NiAs-type BiNi (P63/mmc), (10-10) slab, 10.7 Å film
functional: GGA-PBEsol
calculated band gap: 0.00 eV
experiment: bulk BiNi (B8_1, P63/mmc): band gap = 0 eV (a metal, no gap)

W4Te3SSe4 (Pm)
functional: HSE06@PBE
calculated band gap: 1.27 eV

WMoS4 (Cm), 2D slab, 1 layer
functional: GGA-PBE
ionization potential: 5.81 eV

KFe2S3 (Cmcm)
functional: BLYP
remark: doubtful
density of states within about 0.4 eV of the Fermi energy: 0.602 states/eV per atom

Ga3Al3AsP5 (Cm)
functional: GGA-PBEsol
cell volume per atom: 20.7 Å³ per atom

MgCdICl3, 2D slab
functional: HSE06@PBE
calculated band gap: 4.42 eV

TaTi2C2Si (P-6m2), tungsten atom occupying a titanium lattice site (W_Ti) (6-fold site), 25% W
functional: GGA-PBE
density of states within about 0.4 eV of the Fermi energy: 0.401 states/eV per atom

matlockite-type BaFI (P4/nmm), (100) surface, 9.2 Å film
functional: PBE+D3(BJ)
remark: doubtful: it includes the strain energy of another functional's geometry
surface energy: 0.46 J/m2

Ta2AsP (Imm2), (010) slab, 3.4 Å film
functional: GGA-PBE
surface energy: 1.74 J/m2

Mg4AlSb (R-3m), neutral vacancy on the antimony sublattice (V_Sb), 24-atom cell
functional: PBE+D3
remark: doubtful
density of states within about 0.4 eV of the Fermi energy: 0.321 states/eV per atom

ZrPtSiGe (Pmm2)
functional: DFT-LDA
avg. distance from Ge to its 8 NNs: 2.708 Å

Mo4Se7S, sheet
functional: r2SCAN meta-GGA
remark: doubtful
ionization potential: 5.49 eV

Zn2SSe (R3m), neutral Zn vacancy (next to 3 S and 1 Se), 28-atom cell
functional: GGA-PBE
remark: doubtful
total magnetic moment per cell: 0.344 μB
maximum local spin moment: 0.034 μB

CdInAlO4 (Imma), P substituting for O (next to 1 Al, 1 Cd and 2 In), 1 in 16
functional: PW91
calculated widest band gap in the vicinity of the Fermi level: 0.403 eV
calculated highest occupied to lowest unoccupied eigenvalue gap: 0.000 eV

1T-SnSSe, 2D slab, 4 layers
functional: DFT-LDA
electron effective mass: 0.35 m_0

AgCuSn (I4/mmm), Zn substituting for Sn, 25% Zn
functional: r2SCAN meta-GGA
cell parameter a: 4.115 Å
average of the 9 shortest interatomic distances from the doping site: 2.758 Å
relative change in mean atomic volume: -4.106 %

TiIrSi2 (P21/m), (001) slab, 18.1 Å film
functional: GGA-PBEsol
work function: 4.93 eV

NbW2MoSe8 (Pmm2)
functional: GFN1-xTB (tight binding)
density of states within about 0.4 eV of the Fermi energy: 0.379 states/eV per atom

dipalladium silicide (P31m), neutral silicon-on-palladium antisite defect (Si_Pd) (4-fold site), 27-atom cell
functional: r²SCAN+rVV10
density of states within about 0.4 eV of the Fermi energy: 0.217 states/eV per atom

AuCuSn2 (P-6m2)
functional: r2SCAN meta-GGA
remark: doubtful
density of states within about 0.4 eV of the Fermi energy: 0.299 states/eV per atom

TaGeSi (Fdd2)
functional: PET-OMat-S (machine-learned potential)
E_f: -0.32 eV atom⁻¹

Mg3SbAsP4 (P-43m)
functional: WC
E_f: -0.10 eV atom⁻¹

SnGe4Si (P3m1)
functional: GGA-PBE
E_f: 0.06 eV atom⁻¹

CdZn5S4Se2 (Cm)
functional: GGA-PBEsol
electron effective mass: 0.13 m_0